First-principles data

According to DFT-HSE06, interstitial O in amorphous In-Ga-Zn oxide (In:Ga:Zn = 1:3:6) (remark: a learned potential made the glass; not checked against measurements; it may sooner change its charge at some sites; a lower hop is often missed) has a standard deviation over sites of the lowest single-hop barrier (charge -2, the spare oxide ion moves on) of 0.35 eV.

According to DD-PBE0, interstitial O in amorphous Ga-Zn oxide (Ga:Zn = 1:1) (remark: a learned potential made the glass; not checked against measurements; a lower hop is often missed) has a standard deviation over sites of the lowest single-hop barrier (charge -2, the spare oxide ion moves on) of 0.39 eV.

At the HSE06 (relaxed in HSE06) level, O_i in amorphous InGaZnO4 with a low mass density of 5.24 g/cm³ (remark: a learned potential made the glass; not checked against measurements; it may sooner change its charge at some sites; a lower hop is often missed; the sites that gave a value needn't be typical) shows a standard deviation over sites of the lowest single-hop barrier (charge -2, the spare oxide ion moves on) of 0.41 eV.

According to HISS, O-site F in amorphous Ga-Zn mixed oxide ([Ga]:[Zn] = 2:1) (remark: a learned potential made the glass; not checked against measurements; a lower hop is often missed; one hop doesn't show how mobile it is) has a σ(Em,min) over sites, F single hop, q = +1 of 0.41 eV.